Simulation summary

NiCl2(10-14), ligand transfer Cl* + Hdmae → dmae* + HCl (dmae = 2-dimethylaminoethoxide), which hands dmae to a top Ni atom (originally bonded to 5 Cl), 1.44 nm² cell / r2SCAN+rVV10 / O-Ni separation at the saddle point (bond formed in the reaction) 2.18 angstrom / H-Cl separation at the saddle point (bond formed in the reaction) 1.49 angstrom / H-O separation at the saddle point (bond broken in the reaction) 1.20 angstrom / Cl-Ni distance at the transition state, a bond that the reaction breaks, shorter of two 3.24 angstrom / Cl-Ni distance at the transition state, a bond that the reaction breaks, longer of two 3.75 angstrom / lower bound on the imaginary frequency of the transition state 81 cm-1